DFT results

| compound | case | method | remark | segregation energy from a substitutional site in bulk Rh (negative if bound) [eV] |
|---|---|---|---|---|
| chromium impurity at the CSL Σ3 (112)[1-10] symmetric tilt boundary in face-centred cubic rhodium | lowest-energy interstitial site, one solute atom per 0.71 nm² | r2SCAN | this method missed its lab check | 1.51 |